Simulation summary

| Compound | Space group | System | Method | Remark | Result |
|---|---|---|---|---|---|
| monoclinic hafnium dioxide | P2$_{1}$/c | N–vacancy complex (N$_\text{O}$–V$_\text{O}$) | r2SCAN meta-GGA | - | lowest energy found relative to the nearest pair (charge +1, 4.81 Å apart) 0.65 eV |
| Ba3SrZn2W2O12 | R3m | La on Sr's site | r²SCAN with HSE06 band edges | further charges may be stable | zero phonon line (hole capture at charge 0) 3.80 eV; relaxation energy (hole capture at charge 0) 0.92 eV; mean phonon energy (hole capture at charge 0) 74 meV; lower bound on the Huang Rhys factor (hole capture at charge 0) 12.5; classical barrier to nonradiative capture (hole capture at charge 0) 2.26 eV; emission peak if radiative (hole capture at charge 0) 2.88 eV |
| (110)-oriented AlAgSeS surface | I2$_{1}$2$_{1}$2$_{1}$ | top layer S, then AgAl and, on the other side, top layer Se, then AgAl | r2SCAN meta-GGA | - | mean surface energy 0.49 J/m²; mean tensile surface stress averaged over directions 0.5 N/m |
| RhBa$_{4}$Se | C2/m | - | r²SCAN+rVV10 | - | layer net moment 1.7 μB per formula unit; layer thickness between outermost nuclei 3.32 Å; layer spacing in the crystal 7.41 Å; shortest contact between layers 4.76 Å |
| magnesium metagermanate ilmenite | - | Al replacing Ge (Al$_\text{Ge}$) | r²SCAN with HSE06 band edges | further charges may be stable | transition level above valence band (0/-1) 1.68 eV; transition level below conduction band (0/-1) 4.25 eV |
| (011)-oriented Ni$_{2}$BaGe surface | Pmmn | top layer Ba, then Ni | r2SCAN meta-GGA | - | surface energy 1.11 J/m² |
| (100)-oriented AlZn$_{3}$Ni$_{2}$La$_{2}$ surface | Cm | top layer La, then 2 Zn and, on the other side, top layer La, then ZnAl | r2SCAN meta-GGA | - | mean surface energy 1.10 J/m²; mean tensile surface stress averaged over directions 1.7 N/m |
| lanthanum oxyselenide | P$\bar{3}$m1 | Tm replacing La (Tm$_\text{La}$), in the growth that favours it most | r²SCAN with HSE06 band edges | - | formation energy with Fermi level in mid gap 0.46 eV |
| Zn$_{3}$TeS$_{2}$ | Cc | S self-interstitial (S$_\text{i}$) | r²SCAN with HSE06 band edges | further charges may be stable | transition level above valence band (+2/0) 0.28 eV; transition level below conduction band (+2/0) 2.30 eV; transition level above valence band (0/-2) 2.09 eV; transition level below conduction band (0/-2) 0.48 eV |
| PtSbS | P2$_{1}$3 | - | r2SCAN meta-GGA | - | energy of formation -0.46 eV per atom |
| AuO | C2/c | (001) surface, ending in O over 2 Au | r2SCAN meta-GGA | - | work function 6.33 eV |
| Zn$_{4}$Cu$_{2}$Sr$_{9}$O$_{14}$ | C2/m | Fe replacing Zn (Fe$_\text{Zn}$), site 4i at 0.39 0 0.8 | r²SCAN with HSE06 band edges | - | transition level above valence band (+1/0) 2.63 eV; transition level below conduction band (+1/0) 1.00 eV |
| Nb$_{3}$Si$_{2}$ | P4/mbm | dilute solid solution of calcium | r2SCAN meta-GGA | it replaces Nb; with a chemical potential of -1.0 eV for the replaced atom | heat of solution from its element 0.65 eV |
| (01$\bar{1}$2)-oriented Ni$_{9}$Mg$_{2}$Ca surface | R$\bar{3}$m | top layer 3 Ni, then Mg | r2SCAN meta-GGA | - | outer atoms move out from slab middle (Ni) -0.09 Å |
| SnBeP$_{2}$ | I$\bar{4}$2d | Al replacing Be (Al$_\text{Be}$), in the growth that favours it most | r²SCAN with HSE06 band edges | - | formation energy with Fermi level in mid gap 0.23 eV |
| (101)-oriented Sc$_{4}$Te$_{4}$Se surface | C2/m | top layer Sc$_{4}$Te$_{4}$Se, then Sc$_{4}$Te$_{4}$Se | r²SCAN+rVV10 | - | work function 3.94 eV |
| zinc-blende GaAs | F-43m | Sr on Ga's site | r²SCAN with HSE06 band edges | - | unpaired electrons (charge +1) 0.00; unpaired electrons (charge 0) 1; unpaired electrons (charge -1) 0.00 |
| pyrite-type MgTe2 | Pa-3 | Br on Te's site | r²SCAN+rVV10 with HSE06 band edges | - | zero phonon line (hole capture at charge -1) 0.94 eV; relaxation energy (hole capture at charge -1) 0.30 eV; mean phonon energy (hole capture at charge -1) 18 meV; lower bound on the Huang Rhys factor (hole capture at charge -1) 16.4; classical barrier to nonradiative capture (hole capture at charge -1) 0.34 eV; emission peak if radiative (hole capture at charge -1) 0.64 eV |
| ordered Mg$_{0.25}$Cd$_{0.75}$Se | P$\bar{4}$3m | neutral Mg-site vacancy (V$_\text{Mg}$), Mg-rich | r²SCAN+rVV10 | - | defect formation energy 5.29 eV |
| PtTeSe | P$\bar{3}$m1 | configurationally random alloy | r²SCAN+rVV10 | - | energy of formation -0.41 eV per atom |
| BaNaP$_{3}$O$_{9}$ | P2$_{1}$2$_{1}$2$_{1}$ | Cl replacing O (Cl$_\text{O}$), site 4a at 0.01 0.06 0.93 | HSE06 hybrid DFT | - | transition level above valence band (+1/-1) 4.61 eV; transition level below conduction band (+1/-1) 2.84 eV |
| SrTiO3 | I4/mcm | Ca migration by the interstitial mechanism, tetragonal, charge +2 | r2SCAN meta-GGA | - | migration barrier (in all three dimensions) 1.40 eV |
| (100)-oriented La$_{5}$Si$_{2}$Bi$_{2}$ surface | Cmce | top layer Bi, then 2 La | r²SCAN+rVV10 | - | outer atoms move out from slab middle (Bi) -0.05 Å |
| AlInMgTe$_{4}$ | I$\bar{4}$ | hole self-trapping | r²SCAN+rVV10 | no self-trapped carrier was found | trapping energy 0.00 eV |